First-principles data

## LaYLu2O6 (Pm), +1% uniaxial strain along [100]
r²SCAN results
remark: doubtful: the result may have an error that comes from the set-up or the analysis
first-shell Lu bond distance (max.): 2.558 angstrom

## LuYO₃ (P3m1), +1% biaxial strain in the (0001) plane
PBEsol results
remark: doubtful
first-shell Lu bond distance (max.): 2.180 angstrom

## perovskite LaLuO₃, -3% uniaxial strain along [010]
PBE results
first-shell Lu bond distance (max.): 2.228 angstrom
average transverse strain: 0.835 %

## LuVIn (Fmm2), +0.75% biaxial strain in the (010) plane
PBEsol results
first-shell Lu bond distance (max.): 3.623 angstrom
lattice strain perpendicular to the (010) planes: -0.438 %